First-principles data

[PBEsol ΔSCF on r2SCAN+rVV10 geometries] silanol-terminated SiO2 (α-cristobalite, (101) face) with 4.9 single ≡Si–OH sites per nm², O atom (in C4H15HfN2O3Si; bonded to H and Hf; one of 2 alike) of the adsorbed product of the step Hf-O-H* + SiH(NMe2)3 → Hf-O-SiH(NMe2)2* + HNMe2 (earlier: HfCl4 binds at O-H and loses Cl as HCl, then H2O replaces the grafted group's Cl with OH, releasing HCl (three times)), adsorbed at a surface density of 0.61 × 10¹⁴ per cm² (remark: its lab check passed, but had no case like this; the product may have lower forms): core-level O 1s binding energy (from the vacuum level of the adsorbate-free surface, calibrated to one measured line) = 537.61 eV, core-level O 1s binding-energy shift (relative to the substrate's own line) = -0.33 eV
[r2SCAN ΔSCF on r2SCAN+rVV10 geometries] hydroxylated m-HfO2(-111) with terminal and bridging OH coverages of 2.3 and 2.3 nm⁻², surface O atom (bonded to H, and to C of the adsorbate; 2.1 Å above the adsorbate-free surface's top heavy atom) beside reacted CO2 (turned into CHO3 (with OH from the slab, on Hf)), adsorbed at a surface density of 0.76 × 10¹⁴ per cm² (remark: its lab check passed, but had no case like this; other products may be lower): core-level O 1s binding energy (from the vacuum level of the adsorbate-free surface, calibrated to one measured line) = 539.41 eV, core-level O 1s binding-energy shift (relative to the substrate's own line) = 4.20 eV, initial-state part of the O 1s shift (relative to the substrate's own line) = 2.06 eV, final-state (screening) part of the O 1s shift (relative to the substrate's own line) = 2.14 eV
[RPBE ΔSCF on r2SCAN+rVV10 geometries] Mo(110), with half a layer of O in threefold hollows (2×1), O atom (bonded to Mo, and to 3 Mo of the surface) of intact adsorbed MoO2Cl2, coverage 0.89 per nm² (remark: its lab check passed, but had no case like this; partly dissociated, with a bond stretched by over 18%): core-level O 1s binding energy (from the Fermi level, calibrated to one measured line) = 530.77 eV
[r2SCAN ΔSCF on r2SCAN+rVV10 geometries] pristine monoclinic ZrO2(-111), surface O atom (bonded to H and 2 Zr; 0.1 Å above the adsorbate-free surface's top heavy atom) beside reacted H2S (split into SH (on Zr) and H (on O)), adsorbed at a surface density of 0.75 × 10¹⁴ per cm² (remark: its lab check passed, but had no case like this; other products may be lower): core-level O 1s binding energy (from the vacuum level of the adsorbate-free surface, calibrated to one measured line) = 536.65 eV, core-level O 1s binding-energy shift (relative to the substrate's own line) = 1.50 eV, initial-state part of the O 1s shift (relative to the substrate's own line) = 0.37 eV, final-state (screening) part of the O 1s shift (relative to the substrate's own line) = 1.13 eV